First-principles data

## NiCa₄O₆ in R-3c, element: Ca
r²SCAN, harmonic results
square root of the one-axis MSD of calcium atoms at 298 K calculated with the r²SCAN functional: 0.076 Å